Calculated properties

formula, symmetry, case, experimental value, functional, remark, result
WGe2, I4/mmm, -, "a = 3.32, c = 8.192 Å (β, MoSi2 type, synthesised at high pressure), density 12.1 g/cm³ (MoSi2 type, X-ray density, Ge-rich limit of homogeneity range, X-ray powder diffraction)", PBEsol, -, a-axis length 3.306 Å; c-axis length 8.195 Å; ρ_calc 12.20 g/cm³; average distance from each atom to its closest neighbor 2.677 Å; smallest first-neighbour distance of germanium 2.669 Å; largest Ge–ligand distance in the first coordination shell 2.763 Å
BaCuFeO5Y, P4mm, uniaxially strained by -1.5% along [001], -, MACE-MPA-0 (machine-learned potential), doubtful: it relaxed to a cell whose proportions differ from the given one's by over 8%, V/N 13.6 Å^3/atom
cuprite Cu2O, -, +4.5% [001]/[110] shear strain, -, rigid-ion Morse (force field), -, frequency of the lowest Γ-point optical mode (negative values denote imaginary frequencies) -39.50 cm^-1
ordered Ge0.3Si0.7, Cm, -, -, Tersoff (force field), -, frequency of the lowest Γ-point optical mode (negative values denote imaginary frequencies) 139.2 cm^-1
NiPtSi4Ta2, Pm, -, -, PBE, doubtful: it includes the strain energy of another functional's geometry, heat of formation -0.40 eV per atom
Bi3Sn3Th2, R-3m, uniaxially strained by +1.5% along [0001], -, PBEsol, doubtful, N(E) within ~0.2 eV of E_F 0.675 states/eV per atom
FePtNi6, Pmm2, "+1.5% biaxial strain in the (001) plane, other dimensions held", -, LDA, -, net magnetization 0.86 μB per atom
ordered WSe1.5S0.5, -, "isolated sheet, +0.5% in-plane biaxial strain", -, GFN1-xTB (tight binding), -, electron band mass 0.44 m0
V6Cu2CO, P4/mmm, -, -, PBE, -, V/N 12.1 Å^3/atom
S2Ta, -, "isolated sheet, +1.5% in-plane biaxial strain", -, PBEsol, -, average distance from each atom to its closest neighbor 2.472 Å; vertical height h between the lowest and highest atoms 3.085 Å; smallest first-neighbour distance of sulfur 2.472 Å; largest S–ligand distance in the first coordination shell 2.472 Å
Li2O3Te, Cmm2, -, -, PBE+D4, doubtful: it includes the strain energy of another functional's geometry, heat of formation -1.49 eV per atom
GeO6Pb2Zr, Amm2, "Amm2 ordered phase, 50% dissimilar pairs", -, PBEsol, doubtful: it includes the strain energy of another functional's geometry, heat of formation -1.99 eV per atom